Simulation summary

fcc Cu, titanium–vacancy pair, in the lowest form on its migration path by RPBE (remark: a rival form or path lies close; the same calculation in PBEsol missed its lab check) => lowest principal value of the elastic dipole (positive if it expands the crystal) -1.6 eV, middle principal value of the elastic dipole (positive if it expands the crystal) 0.6 eV, highest principal value of the elastic dipole (positive if it expands the crystal) 1.6 eV
SiCl2I2* → SiClI2* + Cl* on Si-terminated TiSi(210) (b < c < a) by harmonic transition-state theory on optB88-vdW//rev-vdW-DF2 (remark: the same calculation in rev-vdW-DF2 missed its lab check on barriers; an adsorbate has partly split; it probably has a faster way to split; no saddle was found on the path) => log10 of the forward rate constant in s⁻¹ (200 °C) 12.0, log10 of the forward rate constant in s⁻¹ (300 °C) 12.4, log10 of the forward rate constant in s⁻¹ (400 °C) 12.6
gas-phase reaction Ta(NEtMe)5 → Ta(NHMe)(NEtMe)4 + C2H4 by ωB97M-V//PBE0-D3(BJ) (remark: not checked against measurements) => reaction enthalpy at 298 K 71.7 kJ/mol, Gibbs energy of reaction at 298 K and 1 bar 16 kJ/mol, Gibbs energy of reaction at 500 K and 1 bar -21 kJ/mol, Gibbs energy of reaction at 700 K and 1 bar -57 kJ/mol
formation of MoO2(NH2)Cl* and Cl* from MoO2(NH2)Cl2* on the Mo/N-terminated β-Mo2N(001) slab by harmonic transition-state theory on r²SCAN+rVV10//rev-vdW-DF2 (remark: the same calculation in rev-vdW-DF2 missed its lab check on barriers) => log10 of the forward rate constant in s⁻¹ (200 °C) 12.0, log10 of the forward rate constant in s⁻¹ (300 °C) 12.2, log10 of the forward rate constant in s⁻¹ (400 °C) 12.3, log10 of the backward rate constant in s⁻¹ (300 °C, per site at unit coverages) 1.8
monoclinic HfO2 in P21/c, F on O's site next to F on O's site, charge -1, spin 1/2, on the O site with 3 Hf at a mean 2.08 Å and the O site with 3 Hf at a mean 2.08 Å, about C1 symmetry, nucleus: Hf with 5 O at 2.05 to 2.60 Å and 1 F at 2.23 Å, with the most spin by PBEsol on HSE06 geometries => net spin on the atom (in its Voronoi cell) 0.279 electrons
gaseous LiCl, name: lithium chloride by CCSD(T)//ωB97X-D3(BJ) => adiabatic electron affinity 0.58 eV
the gas-phase reaction MgCp2(NHMe2) → MgCp2 + HNMe2 by CCSD(T)//PBE0-D3(BJ) (remark: not checked against measurements) => bond dissociation enthalpy at 298 K 51.1 kJ/mol
substrate-free ZrO2 film 3 cation layers thick, cut parallel to the (001) plane of the tetragonal P42/nmc crystal, indexed on a 3.6 × 3.6 × 5.2 Å cell, bare by HSE06 on r²SCAN+rVV10 geometries (remark: this method missed its lab check; the k-mesh can miss a band edge) => ionisation energy (from the bulk band edge, mean of both faces) 8.64 eV
amorphous ternary In-Ga-O oxide, In:Ga = 1:1 by atom count by r2SCAN (remark: a learned potential made the glass) => mean In-O bond length 2.178 Å, mean Ga-O bond length 1.901 Å, mean coordination number of In 5.52, mean coordination number of Ga 4.44, mean coordination number of O 3.32
H interstitial near the amorphous HfO2/amorphous InGaZn4O7 interface, 1.1 Å into the amorphous InGaZn4O7 from interface 1, bonded to 1 O at charge +1, bonded to 1 Hf + 1 Zn at charge -1 by HISS (remark: one site in one model; one charge is only metastable; the glass itself may hold the carrier; the same calculation in HSE06 missed its lab check) => transition level above valence band of amorphous InGaZn4O7 (+1/-1) 3.85 eV
H_i defect in amorphous In-Ga oxide, cation ratio In:Ga = 2:1, mean over sites, Fermi level at the conduction band minimum, against ½H2 by HSE06 (relaxed in HSE06) (remark: a learned potential made the glass; not checked against measurements; some of its traps are shallow in r2SCAN, and may ionise in a larger cell) => formation energy (charge -1) 1.00 eV
cubic Y2O3 in Ia-3, lead atom occupying an yttrium lattice site, on the 8a site with 6 O neighbours at a mean 2.28 Å by r2SCAN => unpaired electrons (charge +1) 0.0, unpaired electrons (charge -1) 0.0, unpaired electrons (charge -2) 1, unpaired electrons (charge -3) 0.0, local moment on the Pb atom (charge -2, in its PAW sphere) 0.17 μB
α-cristobalite SiO2(101) with 2.4 OSiMe3 and 2.4 OH per nm², F atom (bonded to C of the surface) of reacted ClF3 (split into CH3Cl (with CH3 from the slab, with no bond to the surface), CH3F (with CH3 from the slab, with no bond to the surface) and 2 × F (on Si)), coverage 0.61 per nm² by HSE06 ΔSCF on r²SCAN+rVV10 geometries (remark: not checked against measurements; one of several forms of this termination; other products may be lower) => core-level F 1s binding-energy shift (relative to F bonded to Cl in gaseous ClF3, the mean over its unlike such atoms) -1.56 eV
gaseous HfF4(NMe3)⁺, doublet, in loosely held pieces, cation of: tetrafluoro(trimethylamine)hafnium by ωB97X-D3(BJ) => Hirshfeld charge on the Hf atom 1.09 e, least positive Hirshfeld charge on one F atom -0.26 e, most positive Hirshfeld charge on one F atom -0.25 e, Hirshfeld spin population on the Hf atom 0.00, Hirshfeld spin population on each F atom 0.00
bixbyite In2O3 in Ia-3, molybdenum atom occupying an indium lattice site, in its lowest form at each charge by r2SCAN (remark: not checked against measurements) => relaxation volume (charge +1, Fermi level at the valence band top) -3.7 Å³, relaxation volume (charge +1, Fermi level at the conduction band bottom) 1.7 Å³
loss of one H atom from adsorbed NH3 to the Ru(0001) surface, leaving NH2* and H*, at an oxygen precoverage of 7.9 atoms per nm², 1.02 nm² cell by rev-vdW-DF2 (remark: not checked against measurements) => reaction energy (each species adsorbed separately) 0.78 eV
B3 AlAs, lithium atom occupying an aluminum lattice site, charge -2, no free-carrier scattering, 1e20 defects/cm³ by HSE06 (partly with r²SCAN force constants) + T-matrix and Boltzmann transport (remark: the same calculation in r2SCAN missed its lab check on dopants that give free carriers; the change in the bonds probably reaches beyond the atoms calculated) => lattice thermal conductivity at 300 K (with only the defect's mass change) 86.5 W/(m K)
O vacancy with added H near the amorphous SiO2/amorphous InGaZnO4 interface (model 2), 6.6 Å into the amorphous InGaZnO4 from interface 1 by r2SCAN (remark: one site in one model; the passivant doesn't stay bonded at the defect; its depth differs with its charge; this method missed its lab check) => O-H bond length (charge state +3) 0.993 Å, harmonic O-H stretch wavenumber (charge state +3) 3132 cm-1, anharmonic O-H stretch wavenumber (charge state +3) 2774 cm-1, harmonic O-D stretch wavenumber (charge state +3) 2280 cm-1, anharmonic O-D stretch wavenumber (charge state +3) 2093 cm-1
amorphous phase of Zn2SiO4, reaction Zn-O + H2O → Zn-OH + H-O of one molecule with one Zn-O bond, at one 2.07 Å bond picked as typical, with the attacked Zn bonded to 5 O, and the leaving O to 1 Si and 3 Zn at angles of 96°, 117° and 121° to the bond, in the product by r²SCAN+rVV10 (remark: a learned potential made the glass; other bonds change too) => Bader charge of the attacked Zn 1.39 e, Bader charge of the leaving O -1.50 e, Bader charge of the molecule's O -1.30 e, Bader charge of the transferred H 0.68 e
4H-SiC in P63mc, interstitial Ni, 4H polytype, neutral, averaged over directions by PBEsol (partly with r²SCAN force constants) + T-matrix and Boltzmann transport (remark: the same calculation in r2SCAN missed its lab check; rough, as it's largely extrapolated to long waves; from a small supercell, whose images affect the defect strongly) => lattice thermal conductivity at 300 K (1e21 defects/cm³) 72.3 W/(m K)
indium gallium oxide (amorphous, 1 In per 5 Ga), In atom (neighbours O at 2.11, 2.16, 2.18, 2.20, 2.33 and 2.40 Å; nearest metal Ga at 3.17 Å; 6.76 Å from the defect) at an O vacancy holding one H (charge 0; as H on metal; the missing O was bonded to 3 Ga; nearest metals Ga at 1.8 Å, Ga at 2.1 Å, Ga at 2.3 Å, Ga at 3.2 Å and Ga at 3.3 Å) by HSE06 on r²SCAN geometries (remark: a learned potential made the glass; it may ionize in a larger cell; this form is never the stable one in HSE06) => net s spin on the atom (in its PAW sphere) 0.001 electrons, net p spin on the atom (in its PAW sphere) 0.000 electrons, net d spin on the atom (in its PAW sphere) 0.000 electrons
an O vacancy near the interface of amorphous HfO2 on amorphous In2O3, 5.4 Å into the amorphous HfO2 from interface 1, total charge +1, reaction: H in the O vacancy → the vacancy + H on a nearby anion by HSE06 (remark: one path at one site in one model; an end point may not be fully relaxed; not checked against measurements) => forward barrier 2.34 eV
the reaction CH3NC(CH3)NC* + O* → CH2NC(CH3)NC* + OH* on Ni(111) by rev-vdW-DF2 (remark: not checked against measurements) => reaction energy (each species adsorbed separately) 0.28 eV
short-circuited TiN(111)/wz-Al0.67Sc0.33N(0001)/TiN(111) heterostructure with each electrode terminated by its Ti plane, 8 cation planes thick, ordered alloy with zigzag chains of the rarer cation, rock-salt TiN strained to fit the film, single domain, with 1/3 N added for each outermost cation at its top interface, polarized away from the top interface by PBEsol on r²SCAN+rVV10 geometries (remark: the same calculation in HSE06 missed its lab check; the electrode is strained by up to 5.6%; an interface reacted; carriers spilled into the film in r2SCAN+rVV10, so barriers and fields reflect a pinned band edge, not the interface) => electron barrier (interface that the polarization points away from) -0.42 eV, electron barrier (interface that the polarization points toward) 1.57 eV, hole barrier (interface that the polarization points away from) 3.39 eV, hole barrier (interface that the polarization points toward) 1.40 eV